[DFT-r2SCAN] MnPtO4 in I41md: cell volume per atom = 10.0 A^3/atom
[DFT-r2SCAN] monoclinic As4Ba3Hg2Mn4 in C2/m: net magnetization = 0.00 μB/atom